Calculated properties

compound	space group	system	method	ΔE vs. the undeformed cell [meV atom⁻¹]	direction-averaged in-plane stress σip (positive for tension) [GPa]
C4H10N2O4	Pccn	+1% biaxial strain in the (010) plane	r²SCAN+D3(BJ)-ATM	0.142	0.270